{"compound": "Zn₃BeTe₄", "space_group": "#215", "method": "GW (G0W0 from r2SCAN)", "computed least direct gap [eV]": 3.16, "quasiparticle weight at valence top": 0.79, "quasiparticle weight at conduction bottom": 0.80, "computed band gap with spin-orbit coupling [eV]": 2.88, "computed least direct gap with spin-orbit coupling [eV]": 2.88}
{"compound": "LiIrF6", "space_group": "R-3", "method": "HSE06 hybrid DFT", "computed least direct gap [eV]": 1.93}